Calculated properties

PBEsol on HSE06+D3(BJ) geometries run on amorphous HfO2/monolayer WS2 stack, O dangling bond (backed by one Hf) (charge -1; 2.0 Å into the amorphous HfO2 from the interface; nearest its centre are O at 0.0 Å, Hf at 1.9 Å and Hf at 2.1 Å) in a stack (remark: atoms' shifts narrowly missed their lab check; one small model of the interface) finished: initial-state ΔBE(Hf 4f) due to the defect (single atom, higher ΔBE of 2 site types 3.6 Å from defect center) = -0.06 eV, S 2p ΔBE due to the defect (initial state, single atom, r = 3.9 Å from the defect centre) = -0.08 eV, Hf 4f ΔBE due to the defect (initial state, single atom, r = 3.9 Å from the defect centre) = -0.13 eV, O 1s ΔBE due to the defect (initial state, single atom, r = 4.0 Å from the defect centre) = -0.20 eV
PBEsol ΔSCF on r2SCAN+rVV10 geometries run on α-cristobalite SiO2(101) surface with 2.4 OSi(CH3)3 and 2.4 OH groups per nm², surface C atom (bonded to 3 H, and to C of the adsorbate; 0.2 Å above the adsorbate-free surface's top heavy atom) beside reacted HCHO (turned into C2H5O (with CH3 from the slab, on Si)), adsorption density 0.61 nm⁻² (remark: its lab check passed, but had no case like this; one of several forms of this termination; other products may be lower) finished: binding energy E_b of the carbon 1s level with respect to the vacuum level of the surface without adsorbates (calibrated to one measured line) = 289.99 eV
harmonic transition-state theory on r2SCAN+rVV10//rev-vdW-DF2 run on the reaction AlH(acac)* → Al(acac)* + H* on Al/Ru-terminated RuAl(110), acac: acetylacetonate (remark: the same calculation in rev-vdW-DF2 missed its lab check on barriers; the slab's lower magnetic state isn't used) finished: log10(k_1/s⁻¹), forward step, T = 200 °C = 11.1, log10(k_1/s⁻¹), forward step, T = 300 °C = 11.5, log10(k_1/s⁻¹), forward step, T = 400 °C = 11.9
PBEsol on r2SCAN+rVV10 geometries run on free-standing (110)-cut membrane of rutile-structured TiO2 (P42/mnm) comprising 4 cationic layers, 2×1 surface cell of 38 Å², each face with 1 units of 3 O exchanged for 2 N (remark: not checked against measurements) finished: γ_surf (mean of both faces, relative to the crystal and free NH3 and H2O at 0 K) = 2.37 J/m2, reaction energy per 3 O replaced by 2 N in the bare film, consuming NH3 and releasing H2O (negative if favorable) = 4.420 eV, magnitude of the vacuum potential step across the slab = 0.00 eV
r2SCAN+rVV10 run on MoCl5 adsorbate on an unpassivated Si0.5Ge0.5(100) substrate, p(2×2) buckled-dimer reconstruction, 0.82 intact molecules per nm² (remark: the gap nearly closes, so it's sensitive to the cell and method; one random arrangement of the alloy; at best metastable, as a reacted form is lower in r2SCAN+rVV10) finished: shortest adsorbate–surface Mo–Ge distance = 2.67 Å, shortest adsorbate–surface Cl–Ge distance = 2.23 Å, shortest adsorbate–surface Cl–Si distance = 2.19 Å, maximum adsorption-induced Mo–Cl bond length change = 0.413 Å
binary-encounter-Bethe (BEB) theory on G0W0 levels//ωB97X-D3(BJ) run on gaseous SeOCl2, name: dichlorooxoselenium (remark: not checked against measurements) finished: electron-impact total ionization cross section (TICS) at 12 eV = 0.0814 Å², electron-impact total ionization cross section (TICS) at 15 eV = 1.36 Å², electron-impact total ionization cross section (TICS) at 20 eV = 4.07 Å², electron-impact total ionization cross section (TICS) at 30 eV = 7.84 Å², electron-impact total ionization cross section (TICS) at 50 eV = 11.0 Å², electron-impact total ionization cross section (TICS) at 70 eV = 11.7 Å²
transition-state theory with Eckart tunneling on ωB97M-V//ωB97X-D3(BJ) (ωB97X-V for some structures) run on gas-phase oxidative addition Ru(cymene) + CH3OH → RuH(cymene)(CH3O), cymene: p-cymene (remark: this method missed its lab check on rates; needs a change of spin, so may be far slower; another path, which needs no crossing of spins, may set the rate; may be far slower at low pressure) finished: log10 k_HPL (singlet pathway, T = 100 °C, k in cm³/molecule/s) = -15.7, log10 k_HPL (singlet pathway, T = 200 °C, k in cm³/molecule/s) = -15.8, log10 k_HPL (singlet pathway, T = 300 °C, k in cm³/molecule/s) = -15.8, log10 k_HPL (singlet pathway, T = 400 °C, k in cm³/molecule/s) = -15.8
DFT-HSE06 run on HfO2 [Pca21], Co migration by the interstitial mechanism, path: the lowest for long-range travel along one line, charge 0 (remark: the supercell may bias an open shell's anisotropy; a loosely converged saddle; not checked against measurements) finished: strain derivative of the migration barrier for biaxial strain in the (001) plane (tensile positive) = -126 meV/%, strain coefficient of the migration energy under uniaxial tension along [100] = -63 meV/%
LC-ωPBE-D3(BJ)/SMD//B3LYP-D4 run on Si–O bond breaking mediated by two HF in the SiO2 model compound Si(OSiH3)(OH)F-OSiH3 in water, 3 more waters included explicitly, 1 mol dm⁻³ etchant with its components already associated, proceeds associatively (remark: this method missed its lab check) finished: reactant-complex free energy at 25 °C, referenced to the free reactants = 27.1 kJ/mol, ΔG_TS1 relative to the sum of the isolated reactants (Si–F bond making, T = 25 °C) = 53.8 kJ/mol, G_rel of the 1st intermediate (adduct, T = 25 °C, referenced to separated reactants) = 34.5 kJ/mol, ΔG(separated reactants → TS2) at 25 °C with 3 H transfers in TS2 = 38.8 kJ/mol, ΔG(IM2) relative to isolated reactants (adduct, T = 25 °C) = 36.9 kJ/mol, ΔG(separated reactants → Si-O cleavage TS3) at 25 °C = 52.1 kJ/mol
RPBE ΔSCF on r2SCAN+rVV10 geometries run on bare Cu(111), surface Cu atom (bonded to 9 Cu, and to O of the adsorbate; 0.1 Å above the adsorbate-free surface's top heavy atom; one of 2 alike) beside the adsorbed product of the step OH* → O* + H* (earlier: OH is adsorbed alone), coverage 1.14 per nm² (remark: the product may have lower forms) finished: Cu 2p3/2 BE (vs. E_F, one-point calibration to experiment) = 932.42 eV, E_B(Cu 2p3/2) − E_B(substrate Cu 2p3/2) = -0.39 eV
ωB97X-D3(BJ) run on gas-phase reaction Ru(tmm)(CO)2 + C6H5OH → RuH(OC6H5)(tmm)(CO)2, second reactant: a molecular model of a phenolic hydroxyl; surface modeled: an oxidised carbon mask, or a resist; tmm: trimethylenemethane (remark: a species has a lower, rearranged form; a species is a high-lying triplet, not what would really form) finished: ΔS_rxn at 298 K and 1 bar = -151.1 J/(mol K), ΔZPVE from reactants to products = -15.9 kJ/mol
r2SCAN ΔSCF on r2SCAN+rVV10 geometries run on hydroxylated wurtzite ZnO(0001), with 5.6 bridging OH per nm², surface O atom (bonded to 2 H and Zn; donating 2 H bonds to O; 0.5 Å above the adsorbate-free surface's top heavy atom) beside reacted SiHMe3 (split into C3H9Si (on O) and H (on Zn)), coverage 0.92 per nm² (remark: its lab check passed, but had no case like this; the slab has an unscreened polarization field; other products may be lower) finished: O 1s final-state shift vs. the substrate line = 1.76 eV